DFT results

ZnGaSbTe [#26] | r2SCAN | bulk modulus B0: 48 GPa
PbSbPS [#160] | r2SCAN | magnetic moment per atom: 0.00 μB/atom
Al2O3 [#12] | r2SCAN | electronic part of the relative permittivity (εel): 2.85 | min. optical phonon freq. (Γ point): 158 cm-1 | highest optical phonon frequency for q → 0 including the nonanalytic term: 966 cm-1; vs experiment: Al2O3 (phase not stated): electronic permittivity 3.1 (square of refractive index)
IrTe2 [C2/m] | r2SCAN | spectral width of the hyperbolic region: 0.09 eV | C*: 2 | lightness L*: 76 | CIELAB a*: -1 | b*: -2 | lowest plasma energy ħω_p over all polarisations: 1.25 eV
antifluorite Li2Te [Fm-3m] | r2SCAN+rVV10 | bulk modulus B0: 28 GPa
CdZn3(CN2)4 [C2] | r2SCAN+rVV10 | crystal density: 3.97 g/cc | energy relative to competing phases: 28 meV per atom | cohesive energy: 4.82 eV atom⁻¹
ScTiNi2 [#225] | r2SCAN | G: 28 GPa | tensile modulus: 79 GPa
Cs2Cl [P-3m1] | vdW-DF3-opt2 | volume per atom: 60.8 Å3/atom